Calculated properties

PBE0-D3(BJ) gives gaseous MoO2F2 a Mo-F bond length (central atom to ligand) of 1.838 Å, a Mo-O bond length (central atom to ligand) of 1.66 Å, an IAO partial charge of the central Mo atom of 1.96 e and a Bader charge of the central Mo atom of 2.80 e.

ωB97X-D3(BJ) predicts that the product-complex minimum on the gas-phase potential energy surface for the protolysis MoOF4 + HCl → MoOClF3 + HF (spin singlet) has a distance between the Mo and F atoms whose bond is broken in the reaction of 2.54 Å, a bond order (Mayer) of the Mo–F bond broken on going from reactants to products of 0.19, a distance between the H and Cl atoms whose bond is broken in the reaction of 2.60 Å, a bond order (Mayer) of the H–Cl bond broken on going from reactants to products of 0.03, a Mo-Cl internuclear distance for the bond formed in going from reactants to products of 2.30 Å and a Mo-Cl MBO (bond formed on reaction) of 1.01.

ωB97X-D3(BJ) predicts that the gas-phase protonolysis TS for MoF6 + HN(CH3)2 → Mo(N(CH3)2)F5 + HF (on the S = 0 spin surface) has a r_Mo–F (breaking bond) of 2.50 Å, a Mayer bond index of the breaking Mo···F bond of 0.35, a r_H–N (breaking bond) of 1.46 Å, a Mayer bond index of the breaking H···N bond of 0.21, a Mo-N distance (forming bond) of 2.08 Å and a Mo–N Mayer bond order (forming bond) of 0.93.

ωB97X-D3(BJ) predicts that the product complex of the gas-phase ligand exchange MoF5 + Si2H6 → MoHF4 + SiH3SiH2F (doublet) has a distance between the Mo and F atoms whose bond is broken in the reaction of 2.45 Å, a bond order (Mayer) of the Mo–F bond broken on going from reactants to products of 0.14, a distance between the Si and H atoms whose bond is broken in the reaction of 5.13 Å, a bond order (Mayer) of the Si–H bond broken on going from reactants to products of 0.00, a Mo-H internuclear distance for the bond formed in going from reactants to products of 1.65 Å and a Mo-H MBO (bond formed on reaction) of 0.97.

ωB97X-D3(BJ) gives gas-phase ligand exchange between MoF6 and SiH2I2 to form MoF5I and SiH2FI a r(Mo–F) of the reacting bond in the first reactant of 1.82 Å, a Mayer bond index for the Mo-F bond that reacts in the first reactant of 0.97, a Hirshfeld charge of Mo in the first reactant of 1.15 e, a length of the reacting Si–I bond in the second reactant of 2.41 Å, a Si–I Mayer bond order in the second reactant (reacting bond) of 1.18 and a q(Si) (Hirshfeld, second reactant) of 0.24 e.

ωB97X-D3(BJ) gives the product complex of the gas-phase ligand exchange MoOF4 + SiH3N(CH3)2 → MoO(N(CH3)2)F3 + SiH3F (spin singlet) a distance between the Mo and F atoms whose bond is broken in the reaction of 2.57 Å, a bond order (Mayer) of the Mo–F bond broken on going from reactants to products of 0.14, a distance between the Si and N atoms whose bond is broken in the reaction of 4.55 Å, a bond order (Mayer) of the Si–N bond broken on going from reactants to products of 0.00, a Mo-N internuclear distance for the bond formed in going from reactants to products of 1.90 Å and a Mo-N MBO (bond formed on reaction) of 1.18.

ωB97X-D3(BJ) predicts that the product-side complex on the gas-phase pathway from MoOF4 + Si(NH2)3 to MoOF3 + SiF(NH2)3 (doublet; second reactant: a molecular model of a K centre, which is a threefold Si with an unpaired electron; surface modeled: silicon nitride) has a distance between the Mo and F atoms whose bond is broken in the reaction of 4.34 Å, a bond order (Mayer) of the Mo–F bond broken on going from reactants to products of 0.00, a Si-F internuclear distance for the bond formed in going from reactants to products of 1.59 Å and a Si-F MBO (bond formed on reaction) of 1.18.